DFT results

gaseous MoO2H⁺, triplet, rearranged, cation of: hydridodioxomolybdenum
functional: ωB97X-D3(BJ)
mode 1 harmonic frequency (6 modes sorted low to high): 173 1/cm
mode 2 harmonic frequency (6 modes sorted low to high): 487 1/cm
mode 3 harmonic frequency (6 modes sorted low to high): 544 1/cm
mode 4 harmonic frequency (6 modes sorted low to high): 806 1/cm
mode 5 harmonic frequency (6 modes sorted low to high): 1151 1/cm
mode 6 harmonic frequency (6 modes sorted low to high): 3847 1/cm

aqueous conversion of [RuF3(OH)3]²⁻ (octahedral, triplet) to [RuF3(OH)3]²⁻ (octahedral, singlet)
functional: LC-ωPBE-D3(BJ)/SMD//B3LYP-D4 with no outer waters
remark: not checked against measurements
standard Gibbs energy difference (products − reactants) at 25 °C: 78.6 kJ/mol